Calculated properties

Task: estimate the LAK ΔSCF on r2SCAN geometries result for the O atom (of those within 4 Å) whose 1s level changes most at an O vacancy holding two H (charge 0) in amorphous In-Ga-Zn oxide (In:Ga:Zn = 3:1:2) (remark: not checked against measurements; a learned potential made the glass; some sites include a lasting rearrangement of the glass).
Answer: O 1s ⟨ΔEb⟩ over 5 sites (zero at the mean O binding energy of the film without defects) -0.30 eV, XPS binding-energy shift of O 1s from the oxygen average in the defect-free film (lowest value among 5 sites) -0.63 eV, O 1s BE shift vs. the defect-free film's O mean (highest of 5 sites) 0.19 eV and O 1s binding energy shift scatter (1σ, 5 sites) 0.32 eV

Task: estimate the LAK ΔSCF on r2SCAN geometries result for an O atom (neighbours Ga at 1.84 Å (which has 4 O), Ga at 1.86 Å (4 O), Zn at 2.06 Å (4 O); 3.56 Å from the defect) at an O vacancy holding one H (charge -1; as H on metal; the missing O was bonded to 2 In, 1 Ga and 1 Zn; nearest metals Ga at 1.8 Å, Zn at 1.9 Å, In at 2.3 Å, In at 3.5 Å and In at 3.6 Å) in InGaZnO4 (amorphous, quench rate = 270 K/ps) (remark: not checked against measurements; a learned potential made the glass; metals trap two of the electrons, and in HSE06 such forms are almost never as stable as charge +1; includes a lasting rearrangement of the glass; without the cell's charged background, about 0.2 eV higher per unit of positive charge).
Answer: core-electron binding energy shift ΔCEBE of O 1s from the O mean in the defect-free film -0.08 eV

Q: What does r2SCAN ΔSCF give for As_Si in α-quartz SiO2 (charge -1, atom: O with 1 Si at 1.57 Å and 1 As at 1.94 Å, 1.9 Å from the defect) (remark: such values missed their lab check)?
A: The O 1s core-level shift relative to the perfect crystal is -3.25 eV, the initial-state component of the oxygen 1s XPS chemical shift, referenced to the defect-free host is -2.50 eV and the screening contribution to the O 1s binding-energy shift with respect to the pristine crystal is -0.75 eV.

Q: What does RPBE ΔSCF on r2SCAN+rVV10 geometries give for an O atom (in C2H5O; bonded to C, and to 3 Ru of the surface) of reacted MeCHO (turned into C2H5O (with H from the slab, on Ru)) on Ru(0001) with 1 ML of H in fcc sites (adsorbed at a surface density of 0.99 × 10¹⁴ per cm²) (remark: not checked against measurements; other products may be lower)?
A: The core-level O 1s binding-energy shift (relative to O bonded to C in gaseous MeCHO, after adding the adsorbate-free surface's work function) is -2.25 eV.

Q: What does HSE06 ΔSCF give for an O atom (bonded to 3 Al at 1.81 to 1.94 Å; 2.1 Å from the defect's centre; 4.7 Å into the amorphous Al2O3 from the interface at the Ga face (0001) of GaN) at an O vacancy (charge 0; 4.8 Å into the amorphous Al2O3 from the interface at the Ga face (0001) of GaN) in a stack of Al2O3 on GaN(0001) (remark: atoms' shifts narrowly missed their lab check; one small model of the interface; the glass has partly ordered)?
A: The XPS binding-energy shift of O 1s from the same atom's defect-free value is 0.90 eV.

Task: estimate the HSE06 ΔSCF on r2SCAN geometries result for the V_Al–Ge_Al pair in α-Al2O3 (charge -2, atom: O with 2 Al at 1.80 Å and 1 Ge at 1.85 Å, 1.9 Å from the defect) (remark: such values missed their lab check).
Answer: O 1s core-level shift relative to the perfect crystal -1.02 eV

Task: estimate the RPBE ΔSCF on r2SCAN+rVV10 geometries result for an O atom (bonded to S, and to Ru of the surface) of intact adsorbed SOCl2 on bare RuAl(110) (coverage 1.00 per nm²) (remark: not checked against measurements; partly dissociated, with a bond stretched by over 18%; at best metastable, as a reacted form is lower).
Answer: O 1s XPS chemical shift referenced to O bonded to S in the free SOCl2 molecule after addition of the adsorbate-free surface's work function -3.57 eV

Task: estimate the r2SCAN ΔSCF result for H_i in m-HfO2 (charge +1, atom: O with 1 H at 0.98 Å and 3 Hf at 2.18 to 2.28 Å, 1.0 Å from the defect) (remark: such values missed their lab check; r2SCAN's shift here is over 25% off that measured for like bonds).
Answer: O 1s core-level shift relative to the same site in the perfect crystal 2.54 eV, O 1s binding energy minus its site-averaged value in the defect-free lattice 2.29 eV, O 1s initial-state CLS vs. the equivalent site in defect-free bulk 1.84 eV and final-state term of the O 1s CLS (referenced to the equivalent site in the defect-free bulk) 0.70 eV

Task: estimate the HSE06 ΔSCF on r2SCAN geometries result for an O atom (neighbours Ga at 1.84 Å (which has 5 O), In at 2.08 Å (6 O), In at 2.14 Å (6 O)) in amorphous In-Ga-Zn oxide (In:Ga:Zn = 3:1:1) (defect-free, quenched sample 1) (remark: not checked against measurements; a learned potential made the glass).
Answer: core-electron binding energy shift ΔCEBE of O 1s from the O mean in the defect-free film -0.28 eV

Q: What does r2SCAN ΔSCF give for the O_i–B_Si pair in 4H-SiC [No. 186] (4H polytype, charge -1, on the Si site with 4 C at 1.89 to 1.90 Å, atom: O with 1 C at 1.42 Å and 1 B at 1.43 Å, part of the defect) (remark: such values missed their lab check)?
A: The O 1s core-level binding energy shift relative to substitutional O on the C site in charge state +2 is -3.05 eV, the initial-state O 1s binding-energy shift with respect to the O_C defect with charge +2 is -3.68 eV and the final-state contribution to the O 1s core-level shift relative to O on the C site in charge state +2 is 0.63 eV.

Task: estimate the r2SCAN ΔSCF on HSE06 geometries result for an O atom (bonded to 3 Al at 1.74 to 1.97 Å; 1.1 Å from the defect's centre; 4.7 Å into the amorphous Al2O3 from the interface at the N face (000-1) of Al0.25Ga0.75N) at an O vacancy (charge +2; 3.9 Å into the amorphous Al2O3 from the interface at the N face (000-1) of Al0.25Ga0.75N) in a stack of (0001) Al0.25Ga0.75N capped with Al2O3 (remark: atoms' shifts narrowly missed their lab check; one small model of the interface; the glass has partly ordered; includes a wider rearrangement of the stack; atoms move off their sites).
Answer: O 1s CLS vs. mean BE inside defect-free a-Al2O3 1.15 eV

Task: estimate the r2SCAN ΔSCF result for an O atom (neighbours Ga at 1.82 Å (which has 4 O), Ga at 1.91 Å (4 O), Ga at 2.06 Å (6 O); 2.67 Å from the defect) at an O vacancy (charge 0; the missing O was bonded to 3 Ga; nearest metals Ga at 1.6 Å, Ga at 1.6 Å, Ga at 2.3 Å, Ga at 3.3 Å and Ga at 3.7 Å) in a-GaZnO (Ga:Zn = 5:1) (remark: not checked against measurements; a learned potential made the glass).
Answer: core-electron binding energy shift ΔCEBE of O 1s from the O mean in the defect-free film -0.10 eV

Task: estimate the LAK ΔSCF on r2SCAN geometries result for an O atom (bonded to 5 Ti at 2.06 to 2.27 Å; 0.1 Å from the defect's centre; in the electrode's outer plane) at an N vacancy (in the electrode's outer plane) in a stack of metal-insulator-metal stack (amorphous Al2O3, TiN(001) electrodes, O excess of 5.2 atoms/nm²) (remark: atoms' shifts narrowly missed their lab check; one small model of the interface; the stack has a lower, rebuilt form; includes a wider rearrangement of the stack; atoms move off their sites; the shift's zero is unsure by a few tenths of an eV).
Answer: O 1s core-level shift relative to the mean binding energy 3 to 5.5 Å from the metal in defect-free amorphous Al2O3 -0.15 eV

Task: estimate the PBEsol ΔSCF on r2SCAN+rVV10 geometries result for an O atom (in MoO2; bonded to Mo) of the adsorbed product of the step MoO2Cl* → MoO2* + Cl* (earlier: MoO2Cl2 dissociates at its bond to Cl) on uncovered (111) face of copper (adsorbed at a surface density of 1.14 × 10¹⁴ per cm²) (remark: not checked against measurements; the product may have lower forms).
Answer: O 1s XPS chemical shift referenced to O bonded to Mo in the free MoO2Cl2 molecule after addition of the adsorbate-free surface's work function -4.16 eV

Q: What does r2SCAN ΔSCF give for an O atom (neighbours In at 2.11 Å (which has 5 O), In at 2.14 Å (6 O), In at 2.14 Å (6 O), In at 2.27 Å (5 O)) in a-InZnO (In:Zn = 1:2) (defect-free, melt-quenched sample 2) (remark: not checked against measurements; a learned potential made the glass)?
A: The core-electron binding energy shift ΔCEBE of O 1s from the O mean in the defect-free film is 0.14 eV.

Task: estimate the r2SCAN ΔSCF on HSE06 geometries result for an O atom (bonded to 1 Si at 1.65 Å and 2 Al at 1.84 to 1.94 Å; 0.7 Å into the amorphous SiO2 from the SiO2/Al2O3 interface nearest the channel's upper face) in a stack of Al2O3/SiO2 (IL)/Si(001) (remark: atoms' shifts narrowly missed their lab check; one small model of the interface).
Answer: shift in oxygen 1s binding energy from the average for atoms inside the amorphous SiO2 layer atop the channel 0.83 eV

Task: estimate the r2SCAN ΔSCF on r2SCAN+rVV10 geometries result for an O atom (in C6H5CoO; bonded to C) of the adsorbed product of the step CoCp(CO)2 → Co(C5H5)(CO)* + CO* on uncovered (111) face of iridium (adsorbed at a surface density of 0.98 × 10¹⁴ per cm²) (remark: not checked against measurements; the product may have lower forms).
Answer: core-level O 1s binding-energy shift (relative to O bonded to C in gaseous CoCp(CO)2, after adding the adsorbate-free surface's work function) -2.52 eV, initial-state part of the O 1s shift (relative to O bonded to C in gaseous CoCp(CO)2, after adding the adsorbate-free surface's work function) 0.19 eV and final-state (screening) part of the O 1s shift (relative to O bonded to C in gaseous CoCp(CO)2, after adding the adsorbate-free surface's work function) -2.71 eV

Q: What does PBEsol ΔSCF on HSE06 geometries give for an O atom (bonded to 1 Si at 1.67 Å and 2 In at 2.09 to 2.19 Å; 2.9 Å from the defect's centre; 1.2 Å into the amorphous InGaZnO4 from the interface) at an O vacancy with added F (charge +1; 1.3 Å into the amorphous InGaZnO4 from the interface) in a stack of amorphous SiO2 on an amorphous InGaZnO4 substrate (remark: atoms' shifts narrowly missed their lab check; one small model of the interface; includes a wider rearrangement of the stack)?
A: The O 1s CLS vs. mean BE inside defect-free a-InGaZnO4 is 0.63 eV, the initial-state part of ΔEB(O 1s) w.r.t. the mean EB of interior sites in amorphous InGaZnO4 with the defect absent is 0.03 eV and the final-state shift ΔEFS(O 1s) vs. the mean line inside a-InGaZnO4 without the defect is 0.60 eV.

Q: What does HSE06 ΔSCF give for an O atom (bonded to 2 Si at 1.61 to 1.67 Å with an angle of 148°; 1.2 Å into the amorphous SiO2 from the interface at the N face (000-1) of Al0.25Ga0.75N) in a stack of SiO2/Al0.25Ga0.75N (polar faces) (remark: atoms' shifts narrowly missed their lab check; one small model of the interface)?
A: The core-level shift (CLS) of O 1s from its mean binding energy at interior sites of the amorphous SiO2 is -0.12 eV.

Task: estimate the r2SCAN ΔSCF result for As_Ga in monoclinic Ga2O3 (charge 0, on the Ga site with 6 O at 1.94 to 2.07 Å, atom: O with 3 Ga at 1.84 to 1.97 Å and 1 As at 2.38 Å, 2.4 Å from the defect) (remark: such values missed their lab check).
Answer: O 1s core-level shift relative to the same site in the perfect crystal -0.53 eV, O 1s binding energy minus its site-averaged value in the defect-free lattice -0.43 eV, O 1s initial-state CLS vs. the equivalent site in defect-free bulk -0.42 eV and final-state term of the O 1s CLS (referenced to the equivalent site in the defect-free bulk) -0.11 eV

Task: estimate the r2SCAN ΔSCF result for the O atom (of those within 4 Å) whose 1s level changes most at an O vacancy holding one H (charge -1; with two electrons trapped on metals) in a-GaZnO (Ga:Zn = 1:1) (remark: not checked against measurements; a learned potential made the glass; without the cell's charged background, about 0.2 eV higher per unit of positive charge; most sites are probably less stable than at charge +1).
Answer: O 1s ⟨ΔEb⟩ over 6 sites (zero at the mean O binding energy of the film without defects) -0.54 eV, XPS binding-energy shift of O 1s from the oxygen average in the defect-free film (lowest value among 6 sites) -1.22 eV and O 1s BE shift vs. the defect-free film's O mean (highest of 6 sites) 0.35 eV

Task: estimate the LAK ΔSCF on r2SCAN geometries result for an O atom (of a hydroxyl; neighbours Zn at 2.02 Å (which has 4 O), Zn at 2.05 Å (4 O), In at 2.30 Å (6 O); H at 0.993 Å; 0.99 Å from the defect) at interstitial H (charge +1; as a hydroxyl; nearest metals Zn at 2.3 Å, Zn at 2.4 Å, In at 2.7 Å, In at 2.8 Å and Ga at 2.9 Å) in amorphous In-Ga-Zn oxide (In:Ga:Zn = 4:2:3) (remark: a learned potential made the glass; the structure isn't a minimum in HSE06; includes a lasting rearrangement of the glass; without the cell's charged background, about 0.2 eV higher per unit of positive charge).
Answer: core-electron binding energy shift ΔCEBE of O 1s from the O mean in the defect-free film 1.62 eV

Q: What does PBEsol ΔSCF on HSE06 geometries give for an O atom (bonded to 2 Si at 1.61 to 1.63 Å with an angle of 137°; 3.0 Å into the amorphous SiO2 from the SiO2/HfO2 interface nearest the channel's lower face) in a stack of HfO2/SiO2 on Si(001) (model 2) (remark: atoms' shifts narrowly missed their lab check; one small model of the interface)?
A: The shift in oxygen 1s binding energy from the average for atoms inside the amorphous SiO2 layer atop the channel is -0.44 eV, the initial-state part of ΔEB(O 1s) w.r.t. the mean EB of interior sites in the amorphous SiO2 atop the channel is -0.52 eV and the screening term in ΔEB(O 1s), with zero at the interior mean of the a-SiO2 film on the top surface of the channel is 0.08 eV.

Q: What does HSE06 ΔSCF on r2SCAN geometries give for Ga on Zr's site next to a vacancy of O in monoclinic ZrO2 [P21/c] (charge -1, on the O site with 3 Zr at 2.05 to 2.16 Å, atom: O with 1 Ga at 2.08 Å and 3 Zr at 2.20 to 2.27 Å, 2.1 Å from the defect) (remark: such values missed their lab check)?
A: The O 1s core-level shift relative to the same site in the perfect crystal is -0.43 eV and the O 1s binding energy minus its site-averaged value in the defect-free lattice is -0.18 eV.